DFT results

| Crystal | System | Theory | Remark | Base-10 logarithm of the Arrhenius A factor for reaction from the adsorbed precursor state in s⁻¹ at 250 °C | lg(k/s⁻¹) for the reaction starting from the adsorbed state, 250 °C |
|---|---|---|---|---|---|
| amorphous SiO2 with 4.1×10¹⁴ OH/cm² | reaction O-[C3H9Si]* + Mo(NtBu)2(NMe2)2 → O-Mo(NtBu)2(NMe2)* + [C3H9Si]NMe2 (Mo(NtBu)2(NMe2)2 = bis(tert-butylimido)bis(dimethylamido)molybdenum) at a full inhibitor layer of (dimethylamino)trimethylsilane (bound by SiMe3(NMe2) + H* → SiC3H9* + C2H7N; 2.8 per nm²), less one molecule per cell,, 1.45 nm² supercell, gas pressure 10 Pa | transition-state theory on r²SCAN+rVV10 | not checked against measurements; an unconfirmed saddle; one patch of a glass that a learned potential made; the slab has a lower form; with estimated vibrations | 11.3 | -9.1 |